Calculated properties

At the PBEsol level, a Sn substitutional on Al (Sn_Al) in Mo5RuAgAl intermetallic in Pmm2 (1 in 4) shows a mean density of states in a window of roughly ±0.4 eV centred on EF of 0.638 states/eV per atom.